Relaxed structures from a DFT study of the reaction N-AlMeCl* + H → N-AlMe* + HCl (ligand's removal by a hydrogen atom; following N-H* + AlMe2Cl → N-AlMeCl* + CH4; the grafted Al is bonded to one N and one NH2 of the surface) on AlN(10-10), with one NH2 on each top Al and one H on each top N

They can include metastable forms, forms that only their symmetry keeps from distorting, and reference structures, such as a clean host or a free molecule. Many lattices were held, and may come from another functional. Learned potentials proposed many of the starting structures, and made any amorphous part.

A slab (49 Al, 1 C, 1 Cl, 38 H and 60 N atoms), relaxed in r2SCAN+rVV10 with the first 72 atoms held:
149
Lattice="10.556 0 0 -4.6852 8.7729 0 0 0 27.5" pbc="T T F"
H 1.182 0.505 6
H 3.92 1.971 6
H 6.657 3.428 6
H -1.161 4.895 6
H 1.577 6.352 6
H 4.315 7.818 6
H 2.739 0.37 6.476
H 5.477 1.83 6.475
H 8.215 3.294 6.476
H 0.396 4.754 6.476
H 3.135 6.218 6.476
H 5.872 7.679 6.476
N 1.778 0.233 6.77
N 4.515 1.695 6.77
N 7.253 3.157 6.771
N -0.566 4.62 6.77
N 2.173 6.081 6.771
N 4.91 7.544 6.77
H 8.093 1.277 7.665
H 0.274 2.738 7.665
H 3.012 4.201 7.665
H 5.75 5.662 7.665
H -2.068 7.125 7.665
H 0.67 8.586 7.665
Al 1.391 0.721 8.49
Al 4.128 2.183 8.49
Al 6.866 3.645 8.49
Al -0.952 5.107 8.49
Al 1.786 6.569 8.49
Al 4.524 8.032 8.49
N 8.298 0.921 8.608
N 0.48 2.384 8.607
N 3.218 3.846 8.607
N 5.956 5.308 8.607
N -1.863 6.77 8.607
N 0.875 8.232 8.607
N 3.023 0.95 9.423
N 5.761 2.412 9.423
N -2.057 3.875 9.423
N 0.681 5.337 9.423
N 3.419 6.799 9.423
N -4.4 8.261 9.423
Al 6.633 0.752 9.457
Al 9.371 2.214 9.457
Al 1.553 3.676 9.457
Al 4.291 5.138 9.457
Al 7.028 6.6 9.457
Al -0.79 8.063 9.457
Al 0.003 0.001 11.213
N 6.924 0.212 11.232
Al 2.741 1.463 11.213
N -0.894 1.674 11.232
Al 5.479 2.925 11.213
N 1.844 3.136 11.232
Al -2.339 4.387 11.213
N 4.581 4.598 11.232
Al 0.398 5.849 11.213
N -3.237 6.06 11.232
Al 3.136 7.311 11.213
N -0.499 7.523 11.232
Al 5.278 0.001 12.131
N 1.648 0.214 12.116
Al 8.016 1.463 12.131
N 4.386 1.676 12.116
Al 0.198 2.925 12.131
N 7.124 3.138 12.116
Al 2.936 4.387 12.131
N -0.694 4.6 12.116
Al 5.673 5.849 12.131
N 2.043 6.062 12.116
Al -2.145 7.311 12.131
N 4.781 7.524 12.116
Al 1.377 0.736 13.907
N 8.293 0.945 13.92
Al 4.109 2.194 13.911
N 0.478 2.406 13.915
Al 6.84 3.653 13.909
N 3.216 3.867 13.919
Al -0.974 5.118 13.904
N 5.951 5.328 13.915
Al 1.765 6.58 13.9
N -1.865 6.794 13.92
Al 4.504 8.044 13.902
N 0.871 8.255 13.919
Al 6.644 0.737 14.82
N 3.021 0.947 14.821
Al -1.168 2.199 14.814
N 5.747 2.407 14.825
Al 1.57 3.65 14.815
N 8.485 3.866 14.797
Al 4.312 5.114 14.817
N 0.677 5.327 14.795
Al -3.515 6.58 14.813
N 3.412 6.788 14.793
Al -0.774 8.046 14.82
N -4.4 8.257 14.792
Al -0.004 0.033 16.558
N 6.918 0.225 16.607
Al 2.771 1.476 16.615
N -0.872 1.689 16.599
Al 5.45 2.912 16.623
N 1.859 3.124 16.605
Al 8.193 4.408 16.572
N 4.594 4.593 16.611
Al 0.381 5.878 16.565
N 7.301 6.059 16.601
Al 3.112 7.342 16.559
N -0.5 7.538 16.609
N 1.659 0.18 17.429
N 7.14 3.112 17.434
N -0.69 4.584 17.384
N 2.056 6.035 17.406
N 4.778 7.532 17.378
Al 8.053 1.436 17.528
Al 0.214 2.94 17.527
Al 2.944 4.382 17.477
Al 5.66 5.871 17.53
Al -2.13 7.263 17.53
Al 0.602 8.769 17.546
N 4.383 1.675 17.578
H -0.913 4.994 18.31
H 1.819 6.42 18.337
H 4.544 7.9 18.315
H 1.491 0.451 18.4
H 7.003 3.361 18.42
N 8.46 0.867 19.222
N -1.823 6.608 19.198
N 1.019 8.148 19.216
N 0.486 2.744 19.318
N 3.273 3.871 19.261
N 5.678 5.661 19.335
Al 4.098 2.137 19.407
H 9.378 1.189 19.518
H 1.953 8.367 19.551
H 3.901 4.587 19.655
H 1.021 2.048 19.819
H 2.38 3.861 19.761
H -2.612 6.336 19.77
H -1.061 6.908 19.789
H 6.065 4.912 19.894
H 5.579 6.481 19.921
H 7.825 1.121 19.971
H -0.204 3.119 19.958
H 0.401 8.223 20.013
H 2.341 0.261 20.248
Cl 5.92 2.609 20.546
C 3.033 1.016 20.634
H 3.717 0.471 21.296
H 2.468 1.676 21.306

A slab (49 Al, 1 C, 38 H and 60 N atoms, net moment 1 μB), relaxed in r2SCAN+rVV10 with the first 72 atoms held:
148
Lattice="10.556 0 0 -4.6852 8.7729 0 0 0 30" pbc="T T F"
H 1.182 0.505 6
H 3.92 1.971 6
H 6.657 3.428 6
H -1.161 4.895 6
H 1.577 6.352 6
H 4.315 7.818 6
H 2.739 0.37 6.476
H 5.476 1.83 6.475
H 8.215 3.294 6.476
H 0.396 4.754 6.476
H 3.135 6.218 6.476
H 5.872 7.679 6.476
N 1.778 0.233 6.77
N 4.515 1.695 6.77
N 7.253 3.156 6.77
N -0.566 4.62 6.77
N 2.173 6.081 6.771
N 4.91 7.544 6.77
H 8.093 1.277 7.665
H 0.274 2.738 7.665
H 3.012 4.201 7.665
H 5.75 5.662 7.665
H -2.068 7.125 7.665
H 0.67 8.586 7.665
Al 1.391 0.721 8.49
Al 4.128 2.183 8.49
Al 6.866 3.645 8.49
Al -0.952 5.107 8.49
Al 1.786 6.569 8.49
Al 4.524 8.031 8.49
N 8.298 0.921 8.608
N 0.48 2.384 8.607
N 3.218 3.846 8.607
N 5.956 5.308 8.607
N -1.863 6.77 8.607
N 0.875 8.232 8.607
N 3.023 0.95 9.423
N 5.761 2.412 9.423
N -2.057 3.875 9.423
N 0.681 5.337 9.423
N 3.418 6.799 9.423
N -4.4 8.261 9.423
Al 6.633 0.752 9.457
Al 9.371 2.214 9.457
Al 1.553 3.676 9.457
Al 4.29 5.138 9.457
Al 7.028 6.6 9.457
Al -0.79 8.062 9.457
Al 0.003 0.001 11.213
N 6.924 0.212 11.232
Al 2.741 1.463 11.213
N -0.894 1.674 11.232
Al 5.479 2.925 11.213
N 1.844 3.136 11.232
Al -2.339 4.387 11.213
N 4.581 4.598 11.232
Al 0.398 5.849 11.213
N -3.237 6.06 11.232
Al 3.136 7.311 11.213
N -0.499 7.522 11.232
Al 5.278 0.001 12.131
N 1.648 0.214 12.116
Al 8.016 1.463 12.131
N 4.386 1.676 12.116
Al 0.198 2.925 12.131
N 7.124 3.138 12.116
Al 2.936 4.387 12.131
N -0.694 4.6 12.116
Al 5.673 5.849 12.131
N 2.043 6.062 12.116
Al -2.145 7.311 12.131
N 4.781 7.524 12.116
Al 1.374 0.741 13.899
N 8.296 0.941 13.919
Al 4.105 2.2 13.903
N 0.473 2.413 13.932
Al 6.853 3.659 13.906
N 3.205 3.867 13.921
Al -0.959 5.118 13.924
N 5.949 5.325 13.917
Al 1.761 6.58 13.906
N -1.868 6.784 13.912
Al 4.507 8.041 13.898
N 0.862 8.252 13.91
Al 6.636 0.737 14.787
N 3.015 0.95 14.803
Al 9.382 2.187 14.83
N 5.755 2.414 14.799
Al 1.563 3.673 14.839
N -2.056 3.861 14.819
Al 4.302 5.108 14.82
Al 7.046 6.569 14.809
N 3.415 6.786 14.785
Al -0.786 8.034 14.807
N -4.397 8.252 14.785
N 0.684 5.351 14.851
Al 0.012 0.022 16.549
Al 3.125 7.312 16.546
N 6.883 0.19 16.56
Al 2.713 1.525 16.57
N 9.641 1.65 16.639
Al 5.469 2.955 16.58
N 1.822 3.18 16.639
Al -2.339 4.383 16.603
N 4.561 4.597 16.612
N 7.325 6.034 16.593
N -0.525 7.51 16.593
Al 0.453 5.899 16.666
Al 5.217 0.012 17.433
N 1.666 0.208 17.406
N 4.384 1.674 17.402
N 4.828 7.487 17.357
Al 7.993 1.354 17.529
N 7.153 3.058 17.463
N -0.669 4.598 17.458
Al 5.695 5.8 17.514
Al -2.168 7.287 17.515
Al 0.186 2.9 17.565
Al 2.924 4.429 17.608
N 2.098 6.178 17.629
H 4.211 2.07 18.343
H 4.751 7.728 18.346
H 1.468 0.562 18.355
H 6.951 3.465 18.392
H -0.832 4.851 18.438
N 7.927 0.304 19.194
N 3.181 3.662 19.246
N 5.894 5.227 19.22
N 0.615 8.201 19.234
N 0.363 2.335 19.29
N -1.951 6.929 19.303
Al 2.233 7.23 19.283
H -0.248 7.625 19.406
H 2.534 2.922 19.508
H 5.262 4.538 19.611
H 8.831 0.215 19.678
H -0.267 1.653 19.7
H -2.14 6.006 19.681
H 5.28 0.176 19.931
H 7.393 0.863 19.882
H 0.579 2.991 20.035
H 6.285 5.779 19.971
H -2.35 7.59 19.968
H 3.327 4.22 20.077
C 2.732 6.471 21.001
H 3.77 6.126 21.062
H 2.081 5.642 21.304
H 2.62 7.259 21.76

A slab (49 Al, 1 C, 38 H and 60 N atoms, net moment 1 μB), relaxed in r2SCAN+rVV10 with the first 72 atoms held:
148
Lattice="10.556 0 0 -4.6852 8.7729 0 0 0 30" pbc="T T F"
H 1.182 0.505 6
H 3.92 1.971 6
H 6.657 3.428 6
H -1.161 4.895 6
H 1.577 6.352 6
H 4.315 7.818 6
H 2.739 0.37 6.476
H 5.476 1.83 6.475
H 8.215 3.294 6.476
H 0.396 4.754 6.476
H 3.135 6.218 6.476
H 5.872 7.679 6.476
N 1.778 0.233 6.77
N 4.515 1.695 6.77
N 7.253 3.156 6.77
N -0.566 4.62 6.77
N 2.173 6.081 6.771
N 4.91 7.544 6.77
H 8.093 1.277 7.665
H 0.274 2.738 7.665
H 3.012 4.201 7.665
H 5.75 5.662 7.665
H -2.068 7.125 7.665
H 0.67 8.586 7.665
Al 1.391 0.721 8.49
Al 4.128 2.183 8.49
Al 6.866 3.645 8.49
Al -0.952 5.107 8.49
Al 1.786 6.569 8.49
Al 4.524 8.031 8.49
N 8.298 0.921 8.608
N 0.48 2.384 8.607
N 3.218 3.846 8.607
N 5.956 5.308 8.607
N -1.863 6.77 8.607
N 0.875 8.232 8.607
N 3.023 0.95 9.423
N 5.761 2.412 9.423
N -2.057 3.875 9.423
N 0.681 5.337 9.423
N 3.418 6.799 9.423
N -4.4 8.261 9.423
Al 6.633 0.752 9.457
Al 9.371 2.214 9.457
Al 1.553 3.676 9.457
Al 4.29 5.138 9.457
Al 7.028 6.6 9.457
Al -0.79 8.062 9.457
Al 0.003 0.001 11.213
N 6.924 0.212 11.232
Al 2.741 1.463 11.213
N -0.894 1.674 11.232
Al 5.479 2.925 11.213
N 1.844 3.136 11.232
Al -2.339 4.387 11.213
N 4.581 4.598 11.232
Al 0.398 5.849 11.213
N -3.237 6.06 11.232
Al 3.136 7.311 11.213
N -0.499 7.522 11.232
Al 5.278 0.001 12.131
N 1.648 0.214 12.116
Al 8.016 1.463 12.131
N 4.386 1.676 12.116
Al 0.198 2.925 12.131
N 7.124 3.138 12.116
Al 2.936 4.387 12.131
N -0.694 4.6 12.116
Al 5.673 5.849 12.131
N 2.043 6.062 12.116
Al -2.145 7.311 12.131
N 4.781 7.524 12.116
Al 1.373 0.74 13.898
N 8.296 0.941 13.916
Al 4.104 2.198 13.904
N 0.474 2.414 13.931
Al 6.852 3.661 13.907
N 3.206 3.867 13.922
Al -0.959 5.118 13.925
N 5.951 5.327 13.919
Al 1.759 6.579 13.905
N -1.867 6.784 13.913
Al 4.507 8.04 13.897
N 0.862 8.252 13.911
Al 6.638 0.738 14.784
N 3.013 0.947 14.803
Al 9.381 2.19 14.825
N 5.755 2.414 14.801
Al 1.564 3.673 14.839
N -2.058 3.863 14.819
Al 4.303 5.109 14.819
Al -3.506 6.569 14.816
N 3.413 6.783 14.783
Al -0.785 8.032 14.81
N -4.397 8.251 14.782
N 0.683 5.35 14.854
Al 0.01 0.028 16.545
Al 3.118 7.31 16.542
N 6.888 0.193 16.555
Al 2.71 1.521 16.571
N 9.639 1.659 16.628
Al 5.471 2.956 16.582
N 1.83 3.184 16.639
Al -2.337 4.379 16.607
N 4.571 4.602 16.615
N -3.218 6.034 16.605
N -0.515 7.508 16.597
Al 0.454 5.894 16.673
N 4.818 7.492 17.337
Al 5.227 0.02 17.424
N 1.665 0.199 17.407
N 4.382 1.676 17.393
Al 7.999 1.354 17.523
N 7.151 3.059 17.472
N -0.669 4.586 17.464
Al 5.699 5.817 17.507
Al -2.15 7.29 17.53
Al 0.203 2.891 17.563
Al 2.94 4.432 17.608
N 2.096 6.177 17.637
H 1.412 0.552 18.345
H 4.139 2.016 18.338
H 4.753 7.727 18.327
H 6.927 3.448 18.405
H -0.827 4.816 18.45
N 7.996 0.314 19.192
N 5.976 5.353 19.241
N 0.676 8.278 19.233
N 0.423 2.268 19.261
N 3.297 3.71 19.251
N -1.869 7.016 19.327
Al 2.258 7.252 19.289
H -0.224 7.765 19.428
H 8.937 0.276 19.603
H 4.248 3.75 19.605
H 1.312 2.415 19.731
H 6.788 5.747 19.702
H -1.695 6.129 19.792
H 5.384 0.282 19.898
H 7.494 0.867 19.907
H 5.225 5.341 19.919
H -0.307 2.362 19.961
H 2.693 3.924 20.037
H -2.41 7.581 19.977
C 2.615 6.47 21.033
H 3.596 6.015 21.192
H 1.86 5.709 21.274
H 2.507 7.266 21.783

A slab (49 Al, 1 C, 38 H and 60 N atoms, net moment 1 μB), relaxed in r2SCAN+rVV10 with the first 72 atoms held:
148
Lattice="10.556 0 0 -4.6852 8.7729 0 0 0 30" pbc="T T F"
H 1.182 0.505 6
H 3.92 1.971 6
H 6.657 3.428 6
H -1.161 4.895 6
H 1.577 6.352 6
H 4.315 7.818 6
H 2.739 0.37 6.476
H 5.476 1.83 6.475
H 8.215 3.294 6.476
H 0.396 4.754 6.476
H 3.135 6.218 6.476
H 5.872 7.679 6.476
N 1.778 0.233 6.77
N 4.515 1.695 6.77
N 7.253 3.156 6.77
N -0.566 4.62 6.77
N 2.173 6.081 6.771
N 4.91 7.544 6.77
H 8.093 1.277 7.665
H 0.274 2.738 7.665
H 3.012 4.201 7.665
H 5.75 5.662 7.665
H -2.068 7.125 7.665
H 0.67 8.586 7.665
Al 1.391 0.721 8.49
Al 4.128 2.183 8.49
Al 6.866 3.645 8.49
Al -0.952 5.107 8.49
Al 1.786 6.569 8.49
Al 4.524 8.031 8.49
N 8.298 0.921 8.608
N 0.48 2.384 8.607
N 3.218 3.846 8.607
N 5.956 5.308 8.607
N -1.863 6.77 8.607
N 0.875 8.232 8.607
N 3.023 0.95 9.423
N 5.761 2.412 9.423
N -2.057 3.875 9.423
N 0.681 5.337 9.423
N 3.418 6.799 9.423
N -4.4 8.261 9.423
Al 6.633 0.752 9.457
Al 9.371 2.214 9.457
Al 1.553 3.676 9.457
Al 4.29 5.138 9.457
Al 7.028 6.6 9.457
Al -0.79 8.062 9.457
Al 0.003 0.001 11.213
N 6.924 0.212 11.232
Al 2.741 1.463 11.213
N -0.894 1.674 11.232
Al 5.479 2.925 11.213
N 1.844 3.136 11.232
Al -2.339 4.387 11.213
N 4.581 4.598 11.232
Al 0.398 5.849 11.213
N -3.237 6.06 11.232
Al 3.136 7.311 11.213
N -0.499 7.522 11.232
Al 5.278 0.001 12.131
N 1.648 0.214 12.116
Al 8.016 1.463 12.131
N 4.386 1.676 12.116
Al 0.198 2.925 12.131
N 7.124 3.138 12.116
Al 2.936 4.387 12.131
N -0.694 4.6 12.116
Al 5.673 5.849 12.131
N 2.043 6.062 12.116
Al -2.145 7.311 12.131
N 4.781 7.524 12.116
Al 1.368 0.732 13.903
N 8.295 0.944 13.916
Al 4.108 2.193 13.901
N 0.475 2.407 13.92
Al 6.847 3.659 13.903
N 3.214 3.868 13.919
Al -0.968 5.121 13.908
N 5.951 5.331 13.92
Al 1.766 6.579 13.909
N -1.867 6.79 13.916
Al 4.499 8.041 13.906
N 0.872 8.253 13.919
Al 6.654 0.729 14.813
N 3.018 0.94 14.793
Al -1.174 2.195 14.817
N 5.756 2.403 14.795
Al 1.566 3.66 14.818
N -2.061 3.871 14.801
Al 4.302 5.122 14.818
N 0.676 5.333 14.815
Al -3.511 6.582 14.818
N 3.409 6.794 14.815
Al -0.776 8.034 14.813
N 6.144 8.252 14.797
Al 10.54 0.026 16.568
N 6.933 0.208 16.606
Al 2.723 1.489 16.563
N 9.645 1.672 16.606
Al 5.458 2.953 16.563
N 1.842 3.147 16.606
Al -2.349 4.417 16.573
N 4.581 4.61 16.606
Al 0.426 5.861 16.61
N -3.223 6.073 16.608
Al 3.103 7.302 16.607
N -0.491 7.508 16.602
N 1.652 0.196 17.392
N 4.397 1.648 17.4
N 7.123 3.134 17.402
N -0.683 4.567 17.425
N 4.789 7.505 17.428
Al 8.005 1.469 17.532
Al 0.213 2.885 17.532
Al 2.942 4.384 17.534
Al 5.7 5.827 17.529
N 2.049 6.061 17.537
Al -2.13 7.321 17.538
Al 0.595 8.766 17.469
H 1.432 0.607 18.319
H 4.156 2.028 18.331
H 6.892 3.507 18.337
H -0.793 4.841 18.408
H 4.665 7.79 18.402
N 0.508 2.242 19.209
N 3.354 3.746 19.204
N 6.082 5.297 19.24
N 8.031 1.18 19.338
N -1.865 7.082 19.325
N 0.889 8.25 19.252
Al 1.715 6.49 19.385
H 4.288 3.957 19.545
H 6.991 5.634 19.551
H 6.212 0.169 19.67
H -0.011 8.246 19.736
H -0.292 1.998 19.779
H 1.251 2.577 19.804
H -1.226 6.446 19.792
H 8.483 0.442 19.86
H 7.962 1.986 19.948
H 2.726 3.848 19.991
H 5.435 5.473 19.999
H -2.501 7.469 20.011
H 4.134 7.152 20.276
C 3.191 6.763 20.688
H 3.455 5.853 21.236
H 2.854 7.492 21.437

A slab (49 Al, 1 C, 1 Cl, 38 H and 60 N atoms), relaxed in r2SCAN+rVV10 with the first 72 atoms held:
149
Lattice="10.556 0 0 -4.6852 8.7729 0 0 0 32.5" pbc="T T F"
H 1.182 0.505 6
H 3.92 1.971 6
H 6.657 3.428 6
H -1.161 4.895 6
H 1.577 6.352 6
H 4.315 7.818 6
H 2.739 0.37 6.476
H 5.476 1.83 6.475
H 8.215 3.294 6.476
H 0.396 4.754 6.476
H 3.135 6.218 6.476
H 5.872 7.679 6.476
N 1.778 0.233 6.77
N 4.515 1.695 6.77
N 7.253 3.156 6.77
N -0.566 4.62 6.77
N 2.173 6.081 6.771
N 4.91 7.544 6.77
H 8.093 1.277 7.665
H 0.274 2.738 7.665
H 3.012 4.201 7.665
H 5.75 5.662 7.665
H -2.068 7.125 7.665
H 0.67 8.586 7.665
Al 1.391 0.721 8.49
Al 4.128 2.183 8.49
Al 6.866 3.645 8.49
Al -0.952 5.107 8.49
Al 1.786 6.569 8.49
Al 4.524 8.031 8.49
N 8.298 0.921 8.608
N 0.48 2.384 8.607
N 3.218 3.846 8.607
N 5.956 5.308 8.607
N -1.863 6.77 8.607
N 0.875 8.232 8.607
N 3.023 0.95 9.423
N 5.761 2.412 9.423
N -2.057 3.875 9.423
N 0.681 5.337 9.423
N 3.418 6.799 9.423
N -4.4 8.261 9.423
Al 6.633 0.752 9.457
Al 9.371 2.214 9.457
Al 1.553 3.676 9.457
Al 4.29 5.138 9.457
Al 7.028 6.6 9.457
Al -0.79 8.062 9.457
Al 0.003 0.001 11.213
N 6.924 0.212 11.232
Al 2.741 1.463 11.213
N -0.894 1.674 11.232
Al 5.479 2.925 11.213
N 1.844 3.136 11.232
Al -2.339 4.387 11.213
N 4.581 4.598 11.232
Al 0.398 5.849 11.213
N -3.237 6.06 11.232
Al 3.136 7.311 11.213
N -0.499 7.522 11.232
Al 5.278 0.001 12.131
N 1.648 0.214 12.116
Al 8.016 1.463 12.131
N 4.386 1.676 12.116
Al 0.198 2.925 12.131
N 7.124 3.138 12.116
Al 2.936 4.387 12.131
N -0.694 4.6 12.116
Al 5.673 5.849 12.131
N 2.043 6.062 12.116
Al -2.145 7.311 12.131
N 4.781 7.524 12.116
Al 1.369 0.732 13.903
N 8.293 0.942 13.915
Al 4.109 2.194 13.901
N 0.476 2.408 13.921
Al 6.848 3.658 13.905
N 3.213 3.868 13.919
Al -0.965 5.122 13.911
N 5.951 5.33 13.92
Al 1.764 6.579 13.911
N -1.865 6.791 13.916
Al 4.498 8.04 13.906
N 0.872 8.252 13.919
Al 6.653 0.728 14.814
N 3.02 0.941 14.793
Al 9.381 2.195 14.815
N 5.756 2.403 14.795
Al 1.567 3.661 14.822
N -2.059 3.872 14.801
Al 4.303 5.121 14.819
N 0.678 5.335 14.826
Al -3.509 6.582 14.817
N 3.406 6.792 14.818
Al -0.774 8.034 14.818
N 6.143 8.25 14.791
Al 10.539 0.025 16.56
N 6.931 0.203 16.607
Al 2.724 1.493 16.563
N 9.639 1.669 16.601
Al 5.459 2.953 16.564
N 1.842 3.153 16.61
Al -2.342 4.418 16.575
N 4.58 4.611 16.607
Al 0.427 5.861 16.628
N -3.218 6.073 16.607
Al 3.104 7.299 16.608
N -0.489 7.507 16.608
N 1.65 0.204 17.374
N 4.399 1.647 17.405
N 7.124 3.138 17.394
N -0.68 4.565 17.442
N 4.793 7.503 17.423
Al 7.998 1.471 17.531
Al 0.211 2.873 17.532
Al 2.947 4.383 17.544
Al 5.705 5.825 17.528
Al -2.138 7.334 17.535
Al 0.596 8.765 17.478
N 2.051 6.065 17.573
H 1.423 0.626 18.298
H 4.155 2.033 18.333
H 6.894 3.513 18.33
H -0.801 4.821 18.427
H 4.667 7.786 18.398
N 0.493 2.151 19.184
N 3.366 3.769 19.212
N 6.096 5.286 19.233
N 8.001 1.205 19.336
N -1.914 7.172 19.333
N 0.886 8.227 19.26
Al 1.891 6.59 19.399
H 4.304 3.932 19.56
H 6.981 5.672 19.556
H 6.11 0.195 19.722
H -0.353 1.861 19.664
H -0.039 8.12 19.694
H 8.392 0.447 19.876
H 7.96 2.021 19.936
H 1.081 2.616 19.861
H -1.428 6.467 19.873
H -2.56 7.655 19.944
H 2.736 3.771 20.003
H 5.433 5.437 19.983
H 4.354 7.305 20.298
Cl 0.55 5.268 20.53
C 3.392 6.91 20.64
H 3.619 5.974 21.164
H 3.024 7.601 21.412

A slab (49 Al, 1 C, 1 Cl, 39 H and 60 N atoms, net moment 1 μB), relaxed in r2SCAN+rVV10 with the first 72 atoms held:
150
Lattice="10.556 0 0 -4.6852 8.7729 0 0 0 32.5" pbc="T T F"
H 1.182 0.505 6
H 3.92 1.971 6
H 6.657 3.428 6
H -1.161 4.895 6
H 1.577 6.352 6
H 4.315 7.818 6
H 2.739 0.37 6.476
H 5.476 1.83 6.475
H 8.215 3.294 6.476
H 0.396 4.754 6.476
H 3.135 6.218 6.476
H 5.872 7.679 6.476
N 1.778 0.233 6.77
N 4.515 1.695 6.77
N 7.253 3.156 6.77
N -0.566 4.62 6.77
N 2.173 6.081 6.771
N 4.91 7.544 6.77
H 8.093 1.277 7.665
H 0.274 2.738 7.665
H 3.012 4.201 7.665
H 5.75 5.662 7.665
H -2.068 7.125 7.665
H 0.67 8.586 7.665
Al 1.391 0.721 8.49
Al 4.128 2.183 8.49
Al 6.866 3.645 8.49
Al -0.952 5.107 8.49
Al 1.786 6.569 8.49
Al 4.524 8.031 8.49
N 8.298 0.921 8.608
N 0.48 2.384 8.607
N 3.218 3.846 8.607
N 5.956 5.308 8.607
N -1.863 6.77 8.607
N 0.875 8.232 8.607
N 3.023 0.95 9.423
N 5.761 2.412 9.423
N -2.057 3.875 9.423
N 0.681 5.337 9.423
N 3.418 6.799 9.423
N -4.4 8.261 9.423
Al 6.633 0.752 9.457
Al 9.371 2.214 9.457
Al 1.553 3.676 9.457
Al 4.29 5.138 9.457
Al 7.028 6.6 9.457
Al -0.79 8.062 9.457
Al 0.003 0.001 11.213
N 6.924 0.212 11.232
Al 2.741 1.463 11.213
N -0.894 1.674 11.232
Al 5.479 2.925 11.213
N 1.844 3.136 11.232
Al -2.339 4.387 11.213
N 4.581 4.598 11.232
Al 0.398 5.849 11.213
N -3.237 6.06 11.232
Al 3.136 7.311 11.213
N -0.499 7.522 11.232
Al 5.278 0.001 12.131
N 1.648 0.214 12.116
Al 8.016 1.463 12.131
N 4.386 1.676 12.116
Al 0.198 2.925 12.131
N 7.124 3.138 12.116
Al 2.936 4.387 12.131
N -0.694 4.6 12.116
Al 5.673 5.849 12.131
N 2.043 6.062 12.116
Al -2.145 7.311 12.131
N 4.781 7.524 12.116
Al 1.372 0.731 13.906
N 8.292 0.944 13.917
Al 4.109 2.194 13.903
N 0.475 2.404 13.919
Al 6.847 3.655 13.908
N 3.214 3.868 13.918
Al -0.969 5.122 13.907
N 5.953 5.328 13.919
Al 1.765 6.578 13.909
N -1.866 6.793 13.917
Al 4.5 8.042 13.904
N 0.872 8.252 13.92
Al 6.65 0.728 14.819
N 3.024 0.943 14.805
Al 9.381 2.194 14.816
N 5.752 2.401 14.808
Al 1.563 3.658 14.811
N -2.06 3.871 14.803
Al 4.307 5.121 14.812
N 0.673 5.332 14.814
Al -3.509 6.58 14.818
N 3.413 6.793 14.808
Al -0.773 8.036 14.821
N 6.147 8.251 14.797
Al 10.533 0.022 16.564
N 6.928 0.212 16.608
Al 2.732 1.482 16.578
N 9.644 1.669 16.601
Al 5.468 2.94 16.584
N 1.846 3.136 16.598
Al -2.341 4.419 16.579
N 4.584 4.596 16.602
Al 0.417 5.875 16.609
N -3.225 6.072 16.608
Al 3.098 7.311 16.595
N -0.504 7.516 16.611
N 1.638 0.211 17.396
N 7.134 3.137 17.408
N -0.675 4.575 17.434
N 4.787 7.497 17.421
Al 8.003 1.465 17.537
N 4.407 1.631 17.46
Al 0.207 2.882 17.527
Al 2.92 4.413 17.455
Al 5.699 5.82 17.529
N 2.044 6.072 17.493
Al -2.146 7.329 17.541
Al 0.624 8.711 17.529
H 1.476 0.609 18.335
H 6.901 3.498 18.348
H 4.227 1.955 18.415
H -0.794 4.836 18.42
H 4.648 7.784 18.393
N 0.498 2.269 19.227
N 6.049 5.259 19.236
N 8.042 1.16 19.327
N 3.016 4.271 19.297
N -1.964 7.15 19.334
N 0.96 8.055 19.258
Al 2.019 6.291 19.43
H -0.244 1.639 19.526
H 6.95 5.618 19.551
H 3.936 4.24 19.724
H 0.059 7.928 19.727
H 8.296 0.331 19.844
H 2.456 3.559 19.757
H 1.489 8.757 19.779
H -1.437 6.484 19.884
H -2.597 7.647 19.948
H 8.128 1.953 19.952
H 0.563 2.96 19.969
H 5.407 5.457 19.994
H 4.391 7.268 20.372
Cl 0.407 5.304 20.625
C 3.403 6.935 20.714
H 3.005 7.742 21.342
H 3.603 6.101 21.398
H -0.963 8.138 24.991
